DFT results

hybrid DFT (HSE06) gives Po₃Ra₂Sr (101̄0) (P3̄m1, No. 164) (4.4 Å thin film) a calculated energy gap of 0.6 eV.

hybrid DFT (HSE06) predicts that a neutral S vacancy defect (next to 3 Be and 1 Zn) in Be₂S₃Se₂Zn₃ (R3m, No. 160) (40-site supercell, all Δμ = 0 relative to the elemental phases) (remark: doubtful: it includes the strain energy of another functional's geometry) has an energy of formation of 4.6 eV.

r2SCAN+SOC gives GaMg (112̄0) (P6̄m2, No. 187) (4.7 Å thin film) a DOS within ~0.2 eV of E_F of 0.368 states/eV per atom.

DFT (r2SCAN) predicts that a neutral Ti vacancy defect (site 3 of 3) in C₃P₂Ti₅ (R3̄m, No. 166) (40-site supercell) has a mean radial shift ⟨Δr⟩ of the defect's first neighbours (negative if inward) of 0.096 Å and a largest atomic shift in the host crystal of 0.096 Å.

r2SCAN+rVV10+SOC predicts that Hf2Ta3 (C2/m) (remark: doubtful: it includes the strain energy of another functional's geometry) has a formation energy per atom of 0.1 eV per atom.

DFT (PBEsol) predicts that neutral interstitial In in In₄PtSr (P2₁/m, No. 11) (24-site supercell) has a DOS within ~0.4 eV of E_F of 0.317 states/eV per atom.

DFT (r2SCAN) gives a neutral Zn vacancy defect in a sheet of BiMgZn (24-site supercell) a thickness between the outermost atoms of 4.672 Å and a largest atomic shift in the host crystal of 0.367 Å.

rev-vdW-DF2 predicts that a neutral Ti vacancy in Ti6Ru7Al16 (Fm-3m) (29-atom cell, from the pure elements) (remark: doubtful: it includes the strain energy of another functional's geometry) has an energy of formation of 1.4 eV.

optB88-vdW predicts that AuGaOY₄ (P2₁/m, No. 11) has a DOS within ~0.4 eV of E_F of 0.444 states/eV per atom.

DFT (r2SCAN) gives IrLa₂Ni₄Sb₃ (P4̄m2, No. 115) a formation energy per atom of -0.6 eV per atom.

SevenNet-l3i5+D3(BJ) (machine-learned potential) gives Ca₂CdO₃ (001) (Immm, No. 71) (15.0 Å thin film) a specific surface energy of 1.7 J/m^2.

rev-vdW-DF2 gives the (010) surface of Sr2Ag2Ge (C2/c) (6.0 Å film) a WF of 2.8 eV.